Calculated properties

Formula  Space group  System  Functional  Remark  ¹⁷⁷Hf Fermi contact hyperfine interaction [MHz]  ¹⁷⁷Hf anisotropic hyperfine parameter b (A∥ = a + 2b) [MHz]
monoclinic HfO2  P2_1/c, monoclinic  (N_O + Nb_Hf) complex, charge +1, spin 1/2, on the O site with 3 Hf at a mean 2.08 Å, about C1 symmetry, nucleus: Hf with 6 O at 2.02 to 2.25 Å and 1 N at 2.23 Å, 2.23 Å from the atom with the most spin  DD-PBE0 on HSE06 geometries  hardly checked against measurements for such a metal; this charge is never the stable one; the isotropic part lacks core polarization  -15.1  -0.56